Simulation summary

| Formula | Symmetry | Case | Method | Work function φ [eV] | lab value |
|---|---|---|---|---|---|
| CuNi | R-3m | (10-11) surface, outermost layer Cu, subsurface Ni | r²SCAN | 4.62 | - |
| Hf2Ta2Al3 | P6/mmm | (10-11) surface, ending in half a plane of Al over Ta | r²SCAN | 4.04 | - |
| AuV2S4 | Imm2 | (031) surface, ending in S over S and V | r²SCAN | 5.70 | - |
| AgIr2Mg3Y3 | P-62m | (0001) surface, outermost layer Y3Ag, subsurface Mg3Ir2 | r²SCAN | 3.19 | - |
| Ir3Nb4Rh | Pmmm | (001) surface, outermost layer NbIr, subsurface NbIr and NbIr | r²SCAN | 4.59 | - |
| InZr3 | Pm-3m | (110) surface, outermost layer ZrIn, subsurface 2 Zr | r²SCAN | 3.69 | - |
| Sc2Nb | C2/m | (20-1) surface, ending in Sc over Sc and Nb | r²SCAN | 3.35 | - |
| L12 Fe3Pt | - | (100) surface, outermost layer 2 Fe, subsurface FePt | r²SCAN | 4.44 | - |
| Mo2N | Pmmn | (001) surface, outermost layer N, subsurface Mo | r²SCAN | 4.23 | Mo2N (phase not stated): work function = 5.33 eV |
| Ni3Pt4Ta | I4/mmm | (101) surface, outermost layer Pt, subsurface Ta | r²SCAN | 4.92 | - |
| NScTi2 | Cmmm | (010) surface, outermost layer Ti, subsurface ScN | r²SCAN | 3.36 | - |
| face-centered cubic Rh | - | (111) surface, outermost layer Rh, subsurface Rh | r²SCAN | 5.13 | work function = 5.2 eV (single crystal, (111) face) |